DFT results

Within DFT-PBEsol, the (111) surface of MoCrRu4ZnAl (space group P4/mmm) is found to have a γ_surf of 2.9 J m⁻².

orthorhombic Cs4PH2I3 (space group Fmm2, No. 42) was studied in AFQMC on cohesion (with the RPA's size correction), where its E_coh (AFQMC) equals 2.78 eV atom⁻¹ and its correlation fraction of the cohesive energy (E_coh^corr/E_coh) equals 33 %.

rhombohedral NbAl3O6 (space group R-3m, No. 166) was studied in DFT-r2SCAN, where its volumetric mass density equals 4.66 g/cc, its energy relative to competing phases equals 319 meV atom⁻¹, its cohesive energy equals 6.23 eV atom⁻¹ and its Fermi-level density of states equals 0.17 per eV per atom.

Within DFT-r2SCAN, CsAgSn2 (space group Fd-3m) is found to have a V/N of 36 Å3/atom.

Within DFT-r2SCAN, La2CuSiN4 (space group I-4) is found to have a V/N of 13 Å3/atom.

Within DFT-r2SCAN, monoclinic YSr3Sb3 (space group P2_1/m, No. 11) (without spin polarization) is found to have a volumetric mass density of 4.52 g/cc and a cohesive energy of 3.67 eV atom⁻¹.

Within r2SCAN+D4, rhombohedral Sb4As2Te3 (space group R-3m, No. 166) is found to have a volumetric mass density of 6.24 g/cc and a Fermi-level density of states of 0.078 per eV per atom.

cubic Mn3MoC (space group Pm-3m, No. 221) (double counting: fixed, bands: r2scan, kelvin: 600) was studied in r2SCAN+DMFT at 600 K with a fixed double counting, paramagnetic, where its theoretical paramagnetic-phase band gap from dynamical mean-field theory equals 0.0 eV, its DMFT mass renormalization equals 1.46, its linear specific-heat coefficient γ (DMFT, per f.u.) equals 7.7 mJ/(mol K²), its DMFT long-time local moment along one axis in the paramagnetic state, maximum over sites equals 0.23 μ_B and its largest instantaneous local magnetic moment along one axis from DMFT equals 1.94 μ_B.

Within DFT-HSE06, tetragonal Mo2Ba3O5Cl2 (space group I4/mmm, No. 139) is found to have a largest atom-resolved magnetic moment of 1.38 μ_B and a magnetic polarization J of 0.00 T.

LiGeSe (space group P-3m1) was studied in DFT-PBEsol, where its magnetic moment equals 0.0 μ_B/atom.

monoclinic InPtSi2 (space group P2_1/m, No. 11) was studied in DFT-r2SCAN, where its volumetric mass density equals 8.00 g/cc, its energy relative to competing phases equals 34 meV atom⁻¹ and its cohesive energy equals 4.72 eV atom⁻¹.

Within DFT-r2SCAN, the (010) orthorhombic AlPO4 surface (space group Pnma, No. 62) is found to have an ionization energy of 8.7 eV.

cubic AgCu4Pd3 (space group Im-3m, No. 229) was studied in DFT-r2SCAN, where its elastic shear modulus equals 51 GPa and its E-modulus equals 139 GPa.

When ZnSiP2 (chalcopyrite, I-42d) is measured, the band gap is 2.07 eV (pseudodirect). tetragonal ZnSiP2 (space group P-4m2, No. 115) was studied in LAK, where its theoretical band gap E_g equals 1.3 eV.

Within revTPSS, rhombohedral Ga3Pd4Sc (space group R3, No. 146) is found to have a formation energy of -0.8 eV atom⁻¹.

monoclinic VCa5P4 (space group C2/m, No. 12) was studied in DFT-r2SCAN, where its largest atom-resolved magnetic moment equals 1.27 μ_B, its magnetic polarization J equals 0.00 T, its absolute spin polarisation at the Fermi level equals 0.00 % and its ferromagnetic stabilization energy relative to the lowest competing magnetic order equals -42 meV per magnetic atom.

Within r2SCAN+rVV10, the (110) cubic Co4FeV3 surface (space group Im-3m, No. 229) is found to have a γ_surf of 2.9 J m⁻².

trigonal Sn4Si (space group P3, No. 143) was studied in DFT-r2SCAN, where its formation energy equals 0.1 eV atom⁻¹.

Within a learned potential, on a structure that the potential relaxed and DFT didn't, hexagonal Al5La3 (space group P6_3/mmc, No. 194) is found to have a MLIP-relaxed volume (no DFT relaxation) of 24.15 Å3/atom, an E_f (MLIP energy and geometry, not DFT-relaxed) of -0.403 eV atom⁻¹ and a ML-potential decomposition energy (negative if stable, structure relaxed by the potential and not by DFT) of 109 meV atom⁻¹.

Y2Te2S (space group Pnma) was studied in r2SCAN+rVV10, where its formation energy equals -1.9 eV atom⁻¹.

Within DFT-r2SCAN, W2CuSn (space group P4/nmm) is found to have a V/N of 17 Å3/atom.

rhombohedral AuPtO4 (space group R-3m, No. 166) was studied in DFT-r2SCAN, where its V/N equals 13 Å3/atom.

monoclinic Cr4FeNaS8 (space group Cm, No. 8) was studied in DFT-HSE06, where its theoretical smallest valence-to-conduction band separation at the same k-point equals 1.11 eV.

Within DFT-HSE06, monoclinic Fe2GeO5 (space group P2/m, No. 10) is found to have a theoretical smallest valence-to-conduction band separation at the same k-point of 2.12 eV, a volumetric mass density of 4.37 g/cc and an energy relative to competing phases of 95 meV atom⁻¹.

Within PBEsol+DMFT at 600 K with a fixed double counting, cubic FeTiSb (space group F-43m, No. 216) (double counting: fixed, bands: pbesol, kelvin: 600) is found to have a percentage of magnetic-ion-derived states at the poorer edge of the DMFT gap E_g, reported as 0 if E_g is zero or set by a wide band of 0.00 %.

tetragonal TiInYO5 (space group P4/mmm, No. 123) was studied in DFT-r2SCAN, where its theoretical band gap E_g equals 2.7 eV.

tetragonal Mn4ZnO5 (space group I4/m, No. 87) was studied in r2SCAN+U, where its largest atom-resolved magnetic moment equals 4.23 μ_B, its magnetic polarization J equals 0.00 T and its ferromagnetic stabilization energy relative to the lowest competing magnetic order equals -64 meV per magnetic atom.

Within DFT-r2SCAN, tetragonal ZnLa2SrO5 (space group P4/mbm, No. 127) is found to have a magnetic moment of 0.0 μ_B/atom.

Within DFT-r2SCAN, orthorhombic SnAu2Rb2 (space group Fdd2, No. 43) is found to have a magnetic moment of 0.0 μ_B/atom.

Within r2SCAN+rVV10, Ti3AuSb5 (space group Pnma) is found to have a volumetric mass density of 8.35 g/cc, an energy relative to competing phases of 57 meV atom⁻¹, a cohesive energy of 4.02 eV atom⁻¹ and a Fermi-level density of states of 0.58 per eV per atom.

cubic Sn3RuMn12 (space group Im-3m, No. 229) was studied in DFT-r2SCAN, where its volumetric mass density equals 7.47 g/cc, its cohesive energy equals 3.49 eV atom⁻¹ and its Fermi-level density of states equals 0.502 per eV per atom.

orthorhombic Cu3LiSiTe4 (space group P222_1, No. 17) was studied in HSEsol, where its formation energy equals -0.2 eV atom⁻¹.